Computed values

TiNb₂Mo₃(100) surface (space group Cmm2), 9.5 Å thick film by r2SCAN → E_vac − E_F 3.70 eV
TiZn (space group P4/mmm), hafnium substitutional on titanium (Hf_Ti), 1 in every 16 substituted by PET-OMat-S (machine-learned potential) → substitutional energy 0.19 eV